When atomic chlorine adsorbed on the (111) surface of silver (Ag) (space group Fm-3m) (stepped (332) slab, no reconstruction, step type: B (close-packed, triangular microfacet), terrace width: 13.2 Å, coverage: 1 Cl per 8.6 Å of step, site: step, bonded neighbors: 2 edge Ag) is calculated with GGA-PBEsol, the height relative to the unrelaxed step edge is 1.73 Å, the lateral distance from the unrelaxed step edge (positive towards the lower terrace) is 0.73 Å and the d$_{min}$(Cl-Ag) is 2.46 Å.

We ran GGA-PBEsol on adsorbed atomic O on the (111) surface of Rh (space group Fm-3m) (unreconstructed, with the A step (close-packed, with a square microfacet), on the vicinal (557) surface with terraces 13.1 Å wide, one O per 8.0 Å of step, with O at the step, in an hcp hollow, bonded to 2 Rh of the terrace and 1 Rh of the step's foot) and found that its height relative to the unrelaxed step edge is -0.93 Å, its lateral distance from the unrelaxed step edge (positive towards the lower terrace) is 3.18 Å and its d$_{min}$(O-Rh) is 1.97 Å.

When the solute element Al at the (110)-oriented free surface of molybdenum (Mo) (space group Im-3m) (stepped (5 4 -1) surface without reconstruction, 11.5 Å terraces, steps parallel to [1-11], one step-edge Mo replaced by Al every 8.1 Å along the step) is calculated with GGA-PBEsol, the height relative to the unrelaxed step edge is -0.06 Å, the lateral distance from the unrelaxed step edge (positive towards the lower terrace) is -0.05 Å and the d$_{min}$(Al-Mo) is 2.68 Å.

We ran GGA-PBEsol on the solute element Mo at the (0001)-oriented free surface of ruthenium (Ru) (space group P6$_{3}$/mmc) (unreconstructed vicinal (01-19) surface with alternating A and B steps, mean terrace width 10.5 Å, Mo substituting for an edge Ru atom of the close-packed B step (triangular microfacet), one Mo per 8.1 Å of step length) and found that its height relative to the unrelaxed step edge is -0.12 Å, its lateral distance from the unrelaxed step edge (positive towards the lower terrace) is -0.07 Å and its d$_{min}$(Mo-Ru) is 2.49 Å.